Formula; Symmetry; System; Theory; Remark; Result
ZrN; Fm-3m; in shear on (001) along [100], other stresses relaxed; r2SCAN; not checked against measurements; shear strain (engineering) at peak stress 30.4 %
Al₇BN₈; Cm, No. 8; silver-on-aluminum substitution, at the 4b lattice site of an ordered alloy, with 4 nitrogen neighbours averaging 1.90 Å from the site, atoms exchanged with the pure elemental phases; HSE06; not checked against measurements; "defect formation energy with EF halfway between the VBM and CBM 6.83 eV; most stable charge state with the Fermi level at midgap -2 e; E_form at the VBM (q = +3) 5.33 eV; E_form at the VBM (q = +2) 5.50 eV; E_form at the VBM (q = 0) 7.98 eV; E_form at the VBM (q = -1) 9.67 eV"